DFT results

the gas-phase oxidative addition IrCp(CO) + SiH2Cl2 → Ir(SiH2Cl)CpCl(CO) by PBE0-D3(BJ)//ωB97X-D3(BJ) (remark: the same calculation in ωB97M-V missed its lab check on transition metals' reaction enthalpies; strong spin-orbit coupling is left out) → molar reaction enthalpy ΔrH at T = 298 K -218.1 kJ/mol